Computed values

According to HSE, ScS2 (Immm, #71) has a computed electronic band gap of 1.49 eV.
According to r²SCAN+rVV10, Al13AsP10Se3 (P3, #143) has a computed electronic band gap of 2.07 eV.
At the DD-RSH-CAM with spin-orbit coupling level, Mg3Sr2Se5 (R-3m, #166) shows a computed electronic band gap of 3.49 eV.
At the r²SCAN level, Al2Zr4SrC3 (P-3m1, #164) shows a computed electronic band gap of 0.00 eV.
At the G0W0 with spin-orbit coupling level, Sb7O6F3 (R3m) shows a computed electronic band gap of 3.38 eV.
According to r²SCANh, Ta4Li2O11 (R-3c, #167) has a computed electronic band gap of 4.83 eV.
At the r²SCAN+rVV10 level, K8HC15O(OH)7 (P-1) shows a computed electronic band gap of 0.00 eV.
At the HSE level, FeBiF4 (P4/nnc, #126) shows a computed electronic band gap of 3.08 eV.
At the r²SCAN level, Y3Ni13Ru2 (Cmmm) shows a computed electronic band gap of 0.00 eV.
According to HSE, Ga2Li3N3 (R-3m, #166) has a computed electronic band gap of 1.96 eV.
According to HSE, Gd8AgGa7O24 (P1) has a computed electronic band gap of 1.49 eV.
According to r²SCAN, cobalt pyrovanadate (P-1, #2) has a computed electronic band gap of 1.04 eV.
According to HSE, Ba21OSe6S8F12 (P-31m, #162) has a computed electronic band gap of 3.04 eV.
At the r²SCAN level, Au5Cu2Pt (P4/mmm, #123) shows a computed electronic band gap of 0.00 eV.
According to GW (G0W0@r²SCAN), Si3C5 (I-42m, #121) (start: r²SCAN) has a computed electronic band gap of 2.43 eV.
At the HSE level, Ir3LaO6 (C2/m, #12) shows a computed electronic band gap of 3.33 eV.